Simulation summary

Calculations on an O atom (neighbours Ga at 1.83 Å (which has 4 O), Ga at 1.87 Å (4 O), Zn at 2.02 Å (4 O); 2.53 Å from the defect) at an O vacancy holding one H (charge -1; as H on metal; the missing O was bonded to 2 In and 1 Zn; nearest metals In at 2.1 Å, In at 2.1 Å, Zn at 2.2 Å, Zn at 2.7 Å and Zn at 3.6 Å) in amorphous InGaZnO4 of low density (4.75 g/cm³) with LAK ΔSCF on r2SCAN geometries (remark: not checked against measurements; a learned potential made the glass; metals trap two of the electrons, and in HSE06 such forms are almost never as stable as charge +1; without the cell's charged background, about 0.2 eV higher per unit of positive charge) yield a ΔEB(O 1s) with respect to the pristine-film O average of -0.09 eV.